DFT results

LDA gives VPtGa2 [P4/mmm] a mean atomic volume of 13.8 Å³ per atom.
r²SCAN gives CuAl$_3$P$_2$Se$_2$ [#115] (+1% biaxial strain parallel to (001)) (remark: without LO-TO splitting) a highest phonon wavenumber at q = 0 (without LO–TO splitting) of 446 1/cm.